Calculated properties

DFT-r2SCAN predicts that Cs2Te2 in Pbam has a ΔH_f of -1.08 eV/atom. DFT-r2SCAN predicts that ThCo2Ge2 in I4/mmm has a ΔH_f of -0.57 eV/atom.